Compound; Space group; Case; Theory; Remark; Result
gaseous MoCl6; -; name: molybdenum hexachloride; binary-encounter-Bethe (BEB) theory on G0W0 levels//ωB97X-D3(BJ); not checked against measurements; "Maxwellian electron-impact ionization rate coefficient at T_e = 2 eV 5.1e-16 m³/s; Maxwellian electron-impact ionization rate coefficient at T_e = 3 eV 4.9e-15 m³/s; Maxwellian electron-impact ionization rate coefficient at T_e = 5 eV 3.5e-14 m³/s; Maxwellian electron-impact ionization rate coefficient at T_e = 10 eV 1.9e-13 m³/s"
otherwise H-covered InN(0001); -; "reaction AlCl3(g) + NH2* → NH(AlCl2)* + HCl(g) (exchange with a surface group; the two bonds swap partners) at a surface In atom, H on three top atoms in four, a neighbouring In bears H, 1.30 nm² cell"; RPBE//r2SCAN+rVV10; "not checked against measurements; a higher saddle may lie on the way; other bonds change too; the saddle covers only a later part of the step; the saddle covers only part of the step; the saddle may be that of another motion; the surface rearranged as it relaxed"; barrier for the back reaction out of an intermediate 0.62 eV
Ti; P63/mmc; close-packed steps (A and B in turn) on the (0001) surface, unreconstructed, one layer high, from the vicinal (0 1 -1 11) surface with terraces 13.8 Å wide, mean of two alternating steps; RPBE on rescaled PBEsol geometries; the same calculation in r2SCAN+rVV10 missed its lab check; "ledge formation energy per edge repeat unit 195 meV; step formation energy β per unit length 65.8 meV/Å"
CH3 adsorbed on Mo(110) precovered with 1.1 PhMe per nm²; -; surface cell area 1.75 nm²; rev-vdW-DF2; -; "shortest adsorbate-to-substrate C–Mo bond distance 2.30 Å; d_max(C-H) within the adsorbate 1.13 Å"
tetragonal SrTiO3; I4/mcm; vanadium (V, which isn't a vacancy) on Ti's site, charge -1, spin 1, about C1 symmetry, nucleus: O with 1 Ti at 1.85 Å, 1 V at 2.02 Å and 3 Sr at 2.64 to 2.76 Å, 2.02 Å from the atom with the most spin; r2SCAN on HSE06 geometries; some of the distortion may be the host's own; "¹⁷O quadrupole coupling constant -1.03 MHz; spin density integrated over the atom's Voronoi cell 0.026 electrons"
gaseous GaCl(OH)2; -; name: chlorodihydroxogallium; binary-encounter-Bethe (BEB) theory on G0W0 levels//ωB97X-D3(BJ); not checked against measurements; energy of the electron-impact ionisation cross-section maximum 87 eV
fluorinated silicate glass (SiOF) containing 7 at.% F (Si36F8O68 cell); -; reaction Si-O + HBr → Si-Br + H-O of one molecule with one Si-O bond, at one 1.59 Å bond picked as typical, with the attacked Si bonded to 1 F and 3 O, and the leaving O to 2 Si at an angle of 153° to the bond; transition-state theory on r2SCAN+rVV10; "not checked against measurements; the glass is a bond-switching model; the attacked bond doesn't fully break; no tunnelling or back reaction"; base-10 logarithm of the ZPE-inclusive rate prefactor in s⁻¹ at 900 °C 11.8
the reaction ZrCp2Cl2* → ZrCpCl2* + (Cp)* on Si-terminated ZrSi2(021) (axes c < a < b); -; -; RPBE//rev-vdW-DF2; this method puts whole depositions too far uphill; reaction energy with each species adsorbed separately -0.73 eV